Relaxed structures from a DFT study of Cu on Zn's site at the S core of the 30° Shockley partial in ZnS (F-43m)

They can include metastable forms and reference structures, such as a clean host or a free molecule. Learned potentials proposed many of the starting structures, and made any amorphous part.

The defect in the dipole's cell (CuS288Zn287, charge +3), relaxed in r2SCAN:
576
Lattice="20.4859 -18.6917 0.9476 19.2474 18.6917 -1.1336 0 0 15.2456" pbc="T T T"
Zn 12.67 9.691 -0.458
Zn 25.892 9.756 -0.531
S 12.692 12.041 -0.459
S 25.886 12.077 -0.494
S 14.903 5.8 -0.394
S 21.547 5.832 -0.362
Zn 17.11 6.585 -0.359
Zn 23.727 6.635 -0.424
S 17.096 8.921 -0.397
S 23.707 8.958 -0.445
Zn 19.297 9.709 -0.394
S 19.313 12.045 -0.378
Zn 14.91 12.804 -0.387
Zn 21.51 12.841 -0.409
Zn 21.612 3.507 -0.275
S 21.56 15.175 -0.348
Zn 17.179 15.939 -0.301
S 24.021 -0.4 -0.066
Zn 19.608 0.387 -0.087
Zn 26.152 0.443 -0.101
S 22.008 -3.502 0.107
Zn 17.57 -2.732 0.108
Zn 24.205 -2.738 0.122
Zn 13.01 0.377 0.061
S 15.381 -3.515 0.188
S 28.753 -3.441 0.221
Zn 15.449 -5.847 0.262
Zn 28.739 -5.824 0.309
S 13.255 -6.63 0.363
Zn 8.83 -5.851 0.54
Zn 11.017 -2.815 0.468
Zn 30.993 -2.772 0.541
S 8.818 -3.523 0.597
S 35.445 -3.542 0.628
Zn 4.507 -2.71 0.726
S 11.011 -0.54 0.781
S 4.632 -0.373 0.82
S 31.184 -0.395 0.81
S 37.786 -0.412 0.762
Zn 8.937 0.44 0.767
Zn 35.614 0.384 0.805
Zn 2.443 0.413 0.895
S 35.753 2.714 0.985
Zn 4.829 3.53 1.071
Zn 31.471 3.608 1.114
S 9.299 2.721 1.162
S 31.445 5.907 1.182
Zn 7.112 6.617 1.227
Zn 29.258 0.633 1.318
S 29.255 2.879 1.348
Zn 11.561 3.415 1.446
S 11.558 5.771 1.413
Zn 27.013 6.684 1.354
S 27.003 8.993 1.365
Zn 24.792 12.856 1.422
S 24.845 5.858 1.48
Zn 13.77 6.563 1.497
Zn 20.431 6.61 1.542
S 13.775 8.909 1.455
S 20.407 8.939 1.51
Zn 15.985 9.69 1.506
Zn 22.599 9.732 1.467
S 16.009 12.032 1.517
S 22.603 12.061 1.49
Zn 18.216 12.819 1.531
S 16.12 2.708 1.614
S 22.726 2.717 1.641
Zn 18.313 3.497 1.639
Zn 24.88 3.541 1.558
S 18.237 5.824 1.553
S 18.272 15.158 1.595
Zn 20.478 15.962 1.57
S 20.712 -0.399 1.841
S 27.326 -0.38 1.83
Zn 16.377 0.392 1.845
Zn 22.886 0.393 1.82
S 14.229 -0.423 1.923
S 23.099 -15.947 2.014
S 18.677 -3.504 2.024
S 25.36 -3.486 2.044
Zn 20.872 -2.731 1.997
Zn 18.712 -15.176 2.06
S 18.768 -12.845 2.132
S 25.379 -12.827 2.105
Zn 20.972 -12.055 2.102
S 20.992 -9.72 2.126
Zn 23.196 -8.943 2.127
S 23.191 -6.602 2.097
Zn 18.749 -5.838 2.104
Zn 25.395 -5.839 2.13
Zn 14.295 -2.749 2.108
Zn 27.57 -2.748 2.09
Zn 14.408 -12.027 2.218
S 27.624 -9.727 2.184
Zn 16.586 -8.94 2.178
S 16.549 -6.609 2.17
S 29.852 -6.606 2.232
S 14.381 -9.707 2.263
Zn 29.838 -8.97 2.281
Zn 12.163 -5.936 2.301
S 12.156 -3.635 2.304
Zn 9.956 -8.945 2.386
S 9.942 -6.627 2.426
Zn 32.076 -5.877 2.39
S 32.115 -3.517 2.45
Zn 34.355 -2.767 2.536
Zn 7.757 -2.709 2.529
S 5.572 -3.508 2.622
S 7.813 -0.375 2.641
S 34.491 -0.42 2.699
Zn 32.36 0.432 2.738
Zn 38.904 0.391 2.67
S 1.36 -0.39 2.806
Zn 5.664 0.435 2.76
Zn 34.7 3.526 2.899
S 32.485 2.743 3.002
S 5.924 2.755 2.985
Zn 8.16 3.504 3.053
S 8.216 5.839 3.146
Zn 30.345 6.68 3.103
S 28.138 5.931 3.248
Zn 28.116 3.641 3.266
Zn 10.443 6.571 3.299
S 10.457 8.925 3.254
Zn 25.89 9.753 3.281
S 25.886 12.073 3.316
S 12.764 2.677 3.396
S 14.906 5.809 3.415
Zn 23.726 6.633 3.389
S 17.096 8.924 3.415
S 23.705 8.956 3.368
Zn 12.67 9.69 3.353
Zn 19.297 9.71 3.417
S 12.693 12.041 3.353
S 19.312 12.045 3.434
Zn 14.911 12.804 3.423
Zn 21.509 12.839 3.403
S 26.004 2.748 3.468
Zn 14.969 3.48 3.49
Zn 21.61 3.506 3.539
S 21.545 5.831 3.451
Zn 17.113 6.589 3.452
S 21.558 15.174 3.469
Zn 17.181 15.939 3.506
S 19.429 2.711 3.561
S 24.02 -0.402 3.737
Zn 19.611 0.388 3.743
Zn 26.151 0.442 3.706
S 11.009 -0.553 3.792
S 17.43 -0.401 3.785
Zn 13.092 0.39 3.778
Zn 22.003 -15.168 3.928
S 22.007 -3.503 3.909
Zn 17.574 -2.73 3.93
Zn 24.204 -2.739 3.93
S 19.795 -15.966 3.956
S 22.069 -12.833 4.002
Zn 17.684 -12.057 4.044
Zn 24.278 -12.053 4.015
S 24.307 -9.711 4.036
Zn 19.888 -8.948 4.032
S 19.866 -6.613 4.007
S 26.528 -6.589 4.047
Zn 22.066 -5.842 3.995
S 15.384 -3.512 4.028
S 28.753 -3.44 4.033
S 15.479 -12.842 4.108
S 17.685 -9.727 4.073
Zn 26.517 -8.943 4.083
Zn 15.447 -5.844 4.083
Zn 28.739 -5.823 4.121
Zn 13.283 -8.951 4.188
S 13.254 -6.627 4.224
Zn 11.025 -2.818 4.174
S 11.074 -9.7 4.28
Zn 8.834 -5.866 4.344
S 8.833 -3.542 4.404
S 35.447 -3.542 4.437
Zn 30.993 -2.772 4.353
Zn 4.505 -2.718 4.545
Zn 9.03 0.412 4.519
S 31.183 -0.395 4.622
S 37.791 -0.411 4.565
Zn 35.617 0.386 4.613
S 4.632 -0.381 4.678
Zn 2.444 0.41 4.73
S 35.754 2.716 4.795
Zn 4.821 3.528 4.895
Zn 31.469 3.603 4.925
S 9.308 2.698 4.962
S 31.443 5.902 4.993
Zn 7.107 6.624 5.045
Zn 29.255 0.629 5.129
S 29.253 2.876 5.159
Zn 11.557 3.405 5.232
S 11.558 5.759 5.225
Zn 27.017 6.686 5.165
S 27.009 8.996 5.175
Zn 24.797 12.855 5.233
S 24.848 5.859 5.29
Zn 13.768 6.558 5.307
S 13.773 8.904 5.267
S 20.404 8.935 5.322
Zn 15.982 9.686 5.317
Zn 22.596 9.731 5.279
S 16.005 12.029 5.329
S 22.606 12.062 5.302
Zn 18.211 12.815 5.343
S 16.094 2.696 5.427
Zn 24.885 3.543 5.369
S 18.228 5.814 5.365
Zn 20.424 6.604 5.354
S 18.263 15.154 5.406
Zn 20.466 15.956 5.381
S 22.731 2.718 5.451
Zn 18.298 3.484 5.452
S 20.738 -0.404 5.649
S 27.322 -0.382 5.641
Zn 22.905 0.396 5.63
Zn 16.293 0.378 5.667
S 23.095 -15.949 5.833
S 18.696 -3.514 5.83
Zn 20.886 -2.735 5.806
S 14.084 -0.41 5.775
Zn 18.714 -15.175 5.869
S 18.767 -12.844 5.942
S 25.378 -12.829 5.924
Zn 20.973 -12.055 5.912
S 20.99 -9.719 5.937
Zn 23.195 -8.944 5.938
S 23.188 -6.602 5.908
Zn 18.76 -5.846 5.913
Zn 25.393 -5.841 5.943
S 25.357 -3.487 5.855
Zn 14.278 -2.738 5.927
Zn 27.567 -2.749 5.901
Zn 14.411 -12.048 6.026
S 27.623 -9.722 5.999
Zn 16.594 -8.953 5.986
S 16.564 -6.625 5.974
S 29.852 -6.605 6.044
S 14.394 -9.732 6.069
Zn 29.837 -8.968 6.093
Zn 12.134 -5.836 6.124
Zn 9.966 -8.942 6.198
S 9.946 -6.619 6.24
Zn 32.077 -5.877 6.201
S 12.074 -3.481 6.15
S 32.116 -3.517 6.261
Zn 34.356 -2.767 6.346
Zn 7.793 -2.738 6.336
S 5.594 -3.503 6.438
S 7.992 -0.395 6.478
S 34.493 -0.419 6.507
Zn 32.361 0.431 6.549
Zn 38.89 0.393 6.481
S 1.34 -0.396 6.619
Zn 5.771 0.408 6.567
Zn 34.701 3.524 6.712
S 5.946 2.734 6.794
S 32.485 2.742 6.814
Zn 8.171 3.496 6.858
Zn 30.345 6.673 6.913
S 8.219 5.829 6.956
Zn 28.116 3.639 7.078
S 28.137 5.929 7.06
Zn 10.442 6.57 7.107
S 10.455 8.923 7.065
Zn 25.889 9.743 7.09
S 25.882 12.064 7.129
S 12.713 2.627 7.229
S 14.89 5.786 7.228
Zn 23.726 6.63 7.198
S 17.089 8.913 7.226
S 23.703 8.952 7.178
Zn 12.669 9.689 7.164
Zn 19.291 9.703 7.228
S 12.691 12.039 7.164
S 19.307 12.04 7.245
Zn 14.909 12.803 7.235
Zn 21.503 12.834 7.214
S 26.003 2.747 7.28
Zn 14.945 3.454 7.307
Zn 21.614 3.505 7.347
S 21.545 5.83 7.261
Zn 17.101 6.576 7.263
S 21.549 15.17 7.276
Zn 17.178 15.938 7.319
S 19.433 2.71 7.367
Zn 19.63 0.387 7.535
Zn 26.153 0.442 7.521
S 17.454 -0.411 7.554
S 24.021 -0.401 7.555
Zn 21.999 -15.167 7.742
S 22.008 -3.502 7.725
Zn 17.593 -2.739 7.729
Zn 24.205 -2.739 7.743
Zn 13.134 0.402 7.744
S 19.791 -15.965 7.769
S 22.067 -12.833 7.815
Zn 24.275 -12.051 7.83
S 24.306 -9.711 7.848
Zn 19.887 -8.948 7.845
S 19.865 -6.612 7.823
Zn 22.066 -5.842 7.808
S 15.408 -3.536 7.804
S 28.752 -3.442 7.844
S 15.478 -12.844 7.925
Zn 17.684 -12.058 7.856
S 17.684 -9.727 7.89
Zn 26.518 -8.947 7.901
S 26.527 -6.592 7.86
Zn 15.461 -5.868 7.882
Zn 28.738 -5.825 7.933
Zn 13.287 -8.972 7.977
S 13.266 -6.65 7.986
S 11.075 -9.707 8.091
Zn 11.018 -2.91 8.144
Zn 8.834 -5.896 8.163
S 8.821 -3.566 8.24
S 35.444 -3.543 8.249
Zn 30.993 -2.773 8.164
Zn 4.494 -2.72 8.35
S 31.184 -0.396 8.432
S 37.786 -0.413 8.378
Zn 35.614 0.384 8.426
S 4.634 -0.383 8.455
Zn 2.441 0.409 8.523
Zn 8.848 0.42 8.487
S 35.753 2.713 8.607
Zn 4.83 3.521 8.703
Zn 31.47 3.605 8.737
S 10.981 -0.566 8.837
S 9.283 2.693 8.791
S 31.444 5.904 8.806
Zn 29.257 0.631 8.941
Zn 7.114 6.601 8.866
S 29.254 2.877 8.971
S 11.55 5.759 9.035
Zn 27.013 6.679 8.978
S 27.002 8.989 8.988
Zn 24.78 12.829 9.046
Zn 11.548 3.41 9.079
S 24.844 5.856 9.102
Zn 13.764 6.556 9.12
S 13.77 8.902 9.077
S 20.401 8.933 9.133
Zn 15.981 9.685 9.129
Zn 22.593 9.721 9.09
S 16.004 12.027 9.14
S 22.592 12.05 9.114
S 16.117 2.704 9.231
Zn 24.882 3.54 9.181
S 18.232 5.821 9.175
Zn 20.429 6.605 9.164
Zn 18.211 12.815 9.155
S 18.264 15.155 9.218
Zn 20.467 15.959 9.194
S 22.727 2.717 9.263
Zn 18.316 3.497 9.258
Zn 22.894 0.394 9.444
S 20.721 -0.4 9.467
S 27.325 -0.381 9.454
Zn 16.437 0.4 9.467
S 23.099 -15.952 9.642
S 18.689 -3.508 9.649
Zn 20.882 -2.731 9.62
S 14.291 -0.455 9.55
Zn 18.712 -15.176 9.681
S 25.38 -12.837 9.734
Zn 20.97 -12.055 9.723
S 20.99 -9.719 9.749
Zn 23.194 -8.943 9.75
S 23.189 -6.601 9.72
Zn 18.756 -5.842 9.727
S 25.359 -3.486 9.667
Zn 14.358 -2.791 9.728
Zn 27.569 -2.749 9.713
S 18.766 -12.845 9.754
Zn 14.408 -12.036 9.84
S 27.624 -9.74 9.815
Zn 16.588 -8.948 9.801
S 16.557 -6.618 9.794
Zn 25.393 -5.839 9.753
S 14.384 -9.718 9.886
Zn 29.835 -8.974 9.905
S 29.85 -6.61 9.856
Zn 12.175 -5.993 9.928
S 12.213 -3.678 9.932
Zn 9.959 -8.963 10.013
Zn 32.075 -5.879 10.013
S 9.949 -6.644 10.056
S 32.113 -3.519 10.073
S 5.54 -3.535 10.25
Zn 7.72 -2.785 10.15
Zn 34.354 -2.769 10.158
S 7.76 -0.462 10.341
S 34.491 -0.421 10.32
Zn 38.894 0.391 10.29
S 1.347 -0.393 10.427
Zn 5.627 0.421 10.416
Zn 32.359 0.43 10.361
Zn 34.699 3.524 10.522
S 5.93 2.735 10.618
S 32.484 2.741 10.626
Zn 8.176 3.453 10.718
Zn 30.346 6.675 10.728
S 8.222 5.797 10.784
Zn 28.116 3.64 10.89
S 28.138 5.93 10.873
Zn 10.442 6.561 10.928
S 10.454 8.916 10.877
Zn 25.893 9.752 10.905
S 25.892 12.075 10.939
S 11.007 -0.521 10.958
S 12.772 2.676 11.019
S 14.906 5.809 11.037
Zn 23.727 6.633 11.012
S 17.094 8.922 11.038
S 23.707 8.957 10.991
Zn 12.667 9.685 10.976
Zn 19.296 9.707 11.041
S 12.69 12.036 10.975
Zn 14.908 12.802 11.046
Zn 21.503 12.834 11.029
S 26.004 2.748 11.092
Zn 14.983 3.484 11.115
S 21.546 5.832 11.073
Zn 17.114 6.589 11.076
S 19.307 12.042 11.058
S 21.544 15.169 11.093
Zn 17.177 15.938 11.13
S 19.431 2.712 11.181
Zn 21.613 3.507 11.161
Zn 26.153 0.442 11.331
S 17.444 -0.402 11.415
S 24.022 -0.4 11.364
Zn 13.161 0.408 11.37
Zn 19.624 0.39 11.371
S 22.008 -3.502 11.536
S 19.791 -15.966 11.579
Zn 21.998 -15.167 11.551
S 22.065 -12.833 11.624
Zn 24.274 -12.053 11.637
S 19.866 -6.612 11.633
Zn 22.066 -5.841 11.619
Zn 17.597 -2.732 11.557
Zn 24.205 -2.738 11.554
S 15.478 -12.844 11.733
Zn 17.683 -12.057 11.667
S 17.684 -9.727 11.7
S 24.305 -9.712 11.658
Zn 19.886 -8.947 11.656
Zn 26.515 -8.944 11.706
S 26.526 -6.59 11.67
Zn 15.46 -5.858 11.71
Zn 28.738 -5.825 11.744
S 15.411 -3.524 11.659
S 28.752 -3.442 11.656
Zn 11.032 -2.863 11.734
Zn 13.289 -8.968 11.815
S 11.076 -9.705 11.909
S 13.269 -6.646 11.851
Zn 8.843 -5.873 11.974
S 8.846 -3.537 12.02
Zn 30.993 -2.773 11.976
Cu 8.945 0.46 12.037
S 35.443 -3.544 12.06
Zn 4.486 -2.723 12.177
S 31.184 -0.396 12.245
S 37.785 -0.412 12.188
Zn 35.613 0.386 12.236
S 4.589 -0.388 12.312
Zn 2.412 0.414 12.356
S 35.751 2.716 12.418
Zn 4.819 3.527 12.522
Zn 31.469 3.603 12.549
S 9.371 2.621 12.621
S 31.444 5.901 12.618
Zn 7.106 6.619 12.669
Zn 29.256 0.63 12.753
S 29.253 2.876 12.783
S 11.563 5.758 12.847
Zn 27.018 6.689 12.789
S 27.011 9 12.8
Zn 11.598 3.404 12.893
S 24.849 5.861 12.914
Zn 13.773 6.56 12.934
S 13.773 8.905 12.89
S 20.408 8.938 12.945
Zn 15.983 9.687 12.941
Zn 22.6 9.735 12.901
S 22.612 12.067 12.923
Zn 24.803 12.866 12.856
S 16.102 2.702 13.048
Zn 24.885 3.545 12.992
S 18.232 5.817 12.988
Zn 20.428 6.607 12.977
S 16.004 12.029 12.952
Zn 18.211 12.816 12.967
S 18.26 15.154 13.03
Zn 20.462 15.957 13.009
S 22.731 2.719 13.074
Zn 18.305 3.486 13.075
S 20.737 -0.402 13.28
S 27.323 -0.381 13.265
Zn 16.279 0.382 13.283
Zn 22.904 0.397 13.256
Zn 20.888 -2.734 13.435
S 14.06 -0.404 13.354
S 23.09 -15.947 13.455
Zn 18.711 -15.174 13.492
S 25.375 -12.83 13.544
Zn 20.97 -12.054 13.534
S 23.187 -6.6 13.531
Zn 18.761 -5.844 13.541
S 18.698 -3.511 13.466
S 25.358 -3.486 13.478
Zn 14.273 -2.737 13.536
Zn 27.567 -2.749 13.524
S 18.765 -12.843 13.566
S 20.989 -9.718 13.56
S 27.622 -9.728 13.619
Zn 16.595 -8.95 13.614
Zn 23.193 -8.942 13.56
S 16.566 -6.622 13.609
Zn 25.392 -5.839 13.564
Zn 14.412 -12.048 13.653
S 14.396 -9.733 13.701
Zn 29.837 -8.971 13.716
S 29.851 -6.608 13.666
Zn 12.136 -5.827 13.733
S 12.071 -3.473 13.713
Zn 9.967 -8.935 13.825
Zn 32.076 -5.878 13.824
S 9.948 -6.611 13.87
S 32.115 -3.518 13.884
Zn 7.797 -2.684 13.942
Zn 34.355 -2.768 13.969
S 7.979 -0.334 13.977
S 5.605 -3.491 14.053
S 34.493 -0.42 14.132
Zn 38.879 0.394 14.106
S 1.325 -0.396 14.247
Zn 5.761 0.417 14.179
Zn 32.361 0.431 14.173
Zn 34.7 3.526 14.336
S 5.954 2.744 14.413
S 32.486 2.742 14.438
Zn 8.193 3.488 14.476
Zn 30.345 6.68 14.537
S 8.225 5.826 14.57
Zn 28.116 3.641 14.701
S 28.138 5.931 14.683
Zn 10.448 6.57 14.733
S 10.457 8.924 14.687
S 12.753 2.66 14.849
S 26.004 2.749 14.903
Zn 14.964 3.467 14.937
S 19.432 2.712 14.992
S 17.427 -0.404 15.177
S 19.787 -15.964 15.391
Zn 21.994 -15.164 15.365
S 22.065 -12.83 15.436
Zn 24.273 -12.047 15.449
S 19.866 -6.611 15.45
Zn 22.066 -5.841 15.433
Zn 17.684 -12.056 15.481
S 17.685 -9.726 15.517
S 24.306 -9.708 15.468
Zn 19.888 -8.947 15.47
Zn 26.516 -8.942 15.518
S 26.527 -6.588 15.48
S 15.479 -12.843 15.551
Zn 13.284 -8.952 15.602
S 11.075 -9.7 15.715
